{"formula": "BaPtH4", "sg": "Immm", "xc": "DFT-HSE06", "calculated least direct gap [eV]": 3.25, "calculated band gap with spin-orbit coupling [eV]": 2.76, "calculated least direct gap with spin-orbit coupling [eV]": 2.94}
{"formula": "C9H14BrCl3", "sg": "P-1", "xc": "DFT-HSE06", "calculated least direct gap [eV]": 5.53, "calculated band gap with spin-orbit coupling [eV]": 5.45}
{"formula": "La2CoSnO6", "sg": "C2/m", "xc": "DFT-HSE06", "calculated least direct gap [eV]": 4.23, "calculated band gap with spin-orbit coupling [eV]": 4.20}
{"formula": "ZrV2Se4", "sg": "Cm", "xc": "DFT-HSE06", "calculated least direct gap [eV]": 1.16}
{"formula": "K2NiH6", "sg": "Fm-3m", "xc": "DFT-r2SCAN", "calculated least direct gap [eV]": 3.75}
{"formula": "Cs5As2Cl2", "sg": "Cmce", "xc": "r2SCAN+rVV10", "calculated least direct gap [eV]": 0.36}
{"formula": "Cm2O2(SO4)", "sg": "C2/c", "xc": "DFT-HSE06", "calculated least direct gap [eV]": 6.12, "calculated band gap with spin-orbit coupling [eV]": 5.33}
{"formula": "Ta2CoRhGe2", "sg": "Pm", "xc": "DFT-r2SCAN", "calculated least direct gap [eV]": 1.21, "calculated band gap with spin-orbit coupling [eV]": 1.09}
{"formula": "AcHIBr", "sg": "R3m", "xc": "r2SCAN+rVV10", "calculated least direct gap [eV]": 4.26, "calculated band gap with spin-orbit coupling [eV]": 3.94}
{"formula": "TlCa2AcTe4", "sg": "P2/m", "xc": "DFT-HSE06", "calculated least direct gap [eV]": 1.68, "calculated band gap with spin-orbit coupling [eV]": 1.03, "calculated least direct gap with spin-orbit coupling [eV]": 1.64}
{"formula": "AgZn3(CO3)4", "sg": "C2", "xc": "DFT-HSE06", "calculated least direct gap [eV]": 1.28}
{"formula": "CuInGeS4", "sg": "I-4", "xc": "DFT-HSE06", "calculated least direct gap [eV]": 2.41, "calculated band gap with spin-orbit coupling [eV]": 2.40}
{"formula": "C11H8O4", "sg": "P-1", "xc": "DFT-HSE06", "calculated least direct gap [eV]": 3.44, "calculated band gap with spin-orbit coupling [eV]": 3.16}
{"formula": "ZnPtO3", "sg": "R-3", "xc": "DFT-HSE06", "calculated least direct gap [eV]": 3.46, "calculated band gap with spin-orbit coupling [eV]": 3.32, "calculated least direct gap with spin-orbit coupling [eV]": 3.48}
{"formula": "Ca2Cu2SbP", "sg": "P-6m2", "xc": "DFT-HSE06", "calculated least direct gap [eV]": 0.67, "calculated band gap with spin-orbit coupling [eV]": 0.00}
{"formula": "C16H17AlBrNS", "sg": "P-1", "xc": "DFT-HSE06", "calculated least direct gap [eV]": 3.49, "calculated band gap with spin-orbit coupling [eV]": 3.44}